DFT results

TiPbF6 (Fm-3m) (same cell size and shape as CaTiF6) was studied in PET-MAD-S 1.6 (machine-learned potential) (remark: without LO-TO splitting), where its top optical phonon equals 737 cm-1.
Within DFT (r2SCAN), GaNaO2 (I-42d) is found to have a lowest optical phonon at the zone centre (negative if imaginary) of 144.5 cm⁻¹, a mean electronic relative permittivity of 2.947, a long-wavelength refractive index (mean over directions) of 1.717 and a birefringence (extraordinary less ordinary index) of 0.020.